Simulation summary

| Formula | Space group | Method | Remark | E_f [eV/atom] |
|---|---|---|---|---|
| NbS7SeW3 | P3m1, no. 156 | DFT-LDA | doubtful: it includes the strain energy of another functional's geometry | -1.02 |